| Formula | Symmetry | System | Theory | Resistivity ρ at 300 K [μΩ·cm] | observed |
|---|---|---|---|---|---|
| MgPd2Cu | P4/mmm | - | DFT (r2SCAN) | 4 | - |
| LuAu2In | Fm-3m | - | DFT-PBEsol | 17 | - |
| Nb2Mo3N5 | P-6m2 | - | DFT-PBEsol | 48 | - |
| Nb2TiAlC2 | P63mc | - | DFT-PBEsol | 24 | - |
| Ta2AgAl | I4/mmm | - | DFT (r2SCAN) | 14 | - |
| SrZn2AlSi | Imm2 | constrained to the CaZn2AlSi lattice | DFT (r2SCAN) | 12 | - |
| RuNiRh | I4mm | - | DFT-PBEsol | 11 | - |
| Ti2Si3 | P63/mmc | - | DFT (r2SCAN) | 59 | - |
| MnP-type nickel monosilicide | Pnma | - | DFT-PBEsol | 9 | resistivity = 10.5 μΩ cm (298 K) |
| LaScAl2 | Fm-3m | - | DFT (r2SCAN) | 31 | - |
| BaSrCu2Zn2 | P-3m1 | - | DFT (r2SCAN) | 19 | - |
| CaLuNi2As2 | P-3m1 | - | DFT-PBEsol | 20 | - |